Ga4Ni2Ca3 [C2/m, monoclinic], (0 1 0)-oriented surface, 6.4 Å slab by r²SCAN -> work function φ 3.00 eV
Ni7Nb2 [C2/m, monoclinic], (0 0 1)-oriented surface, 17.6 Å slab by rMS-RPBEl -> work function φ 4.90 eV
BiCuCa, (110) film, approximately 9 Å thick, with Ba on the outermost Ca sites by MS0 -> work function φ 2.02 eV
PdMoTi2 [Fm-3m, cubic], (1 1 0)-oriented surface, 8.8 Å slab by GGA-PBEsol -> work function φ 4.57 eV
InHfSc2 [P4/mmm, tetragonal], (1 1 0)-oriented surface, 6.9 Å slab by mBEEF -> work function φ 3.80 eV
Hf3S2SeTe3 [Cm, monoclinic], sheet, number of layers: 1 by TM -> work function φ 4.79 eV
TiSnSSe3, neutral S vacancy (3-fold site) in a sheet, 36-atom cell by GGA-PBEsol (remark: doubtful) -> work function φ 5.36 eV
Pt3In [I4/mmm], (100) surface, 4.1 Å film by r²SCAN -> work function φ 4.99 eV
NiPd3Fe2 [C2/m, monoclinic], (1 0 0)-oriented surface, 7.9 Å slab by GGA-PBEsol -> work function φ 4.37 eV
CaMnFeSi2 [I-4m2], (100) surface, 5.8 Å film by BLYP -> work function φ 3.09 eV
marcasite-type RuN2, (0 0 1)-oriented surface, 4.0 Å slab by optPBE-vdW -> work function φ 4.09 eV
GaAuBa [P213, cubic], (0 0 1)-oriented surface, 10.4 Å slab by GGA-PBEsol -> work function φ 2.93 eV
Ti4Fe2As3, (010) film, about 11 Å thick ({10-10} on the underlying hexagonal axes), with Hf for the outermost Ti by r²SCAN -> work function φ 3.78 eV
Fe2MnGe [F-43m, cubic], (1 1 0)-oriented surface, 4.0 Å slab by LDA -> work function φ 4.70 eV
Ni2BaSi, (100) film, approximately 10 Å thick, with La on the outermost Ba sites by HISS+SOC -> work function φ 3.49 eV
Rh5Cu [P4/mmm], (110) surface, 5.7 Å film by r²SCAN -> work function φ 4.91 eV
Cu2TiTe3, I substituting for Te (next to 3 Cu and 2 Ti) in a sheet, 16.7% I by GGA-PBEsol (remark: doubtful) -> work function φ 3.95 eV
Nb2HfSi2 [P4/mbm, tetragonal], (1 0 0)-oriented surface, 13.6 Å slab by MS0 -> work function φ 4.04 eV
VTi3CN3 [R3m, rhombohedral], (11-20)-oriented surface, 7.4 Å slab by GGA-PBEsol -> work function φ 3.45 eV
Pd5Fe2 [C2/c, monoclinic], (0 0 1)-oriented surface, 3.5 Å slab by GGA-PBEsol -> work function φ 4.51 eV
EuHgPb [P63mc], (10-10) surface, 4.3 Å film by GGA-PBEsol -> work function φ 3.75 eV
MoW2Ta [Immm, orthorhombic], (0 1 0)-oriented surface, 4.5 Å slab by r2SCAN+SOC -> work function φ 4.59 eV
MnMo2V6 [C2/m, monoclinic], (0 0 1)-oriented surface, 6.3 Å slab by r²SCAN -> work function φ 3.56 eV
Al2NiRhLa [P4/nmm, tetragonal], (1 0 0)-oriented surface, 4.3 Å slab by r2SCAN+rVV10 -> work function φ 2.69 eV